Calculated properties

diamond cubic Si [Fd-3m], Ni on Si's site, in its lowest form at each charge
functional: HSE06 hybrid DFT
remark: a charge isn't stable at this strain
change in defect formation energy at -2% biaxial strain in the (001) plane, most favorable orientation, charge state +1, Fermi level at the VBM: -224 meV
change in defect formation energy at +2% biaxial strain in the (001) plane, most favorable orientation, charge state +1, Fermi level at the VBM: 160 meV
formation enthalpy change of the defect in charge state +1 with uniaxial loading along [110] to -1% strain, preferred orientation, Fermi energy at the valence-band edge: 16 meV